Simulation summary

Compound	Symmetry	Method	Remark	Energy of formation [eV per atom]
Hg₄PbSe₂Te₃	R3m	MACE-MPA-0 (machine-learned potential)	-	-0.22
TaNi	Pmma	HSE06	-	-0.08
B₂NAs	P3m1	rev-vdW-DF2	-	0.30
HfRuGe	Pnma	LDA	doubtful: it includes the strain energy of another functional's geometry	-0.73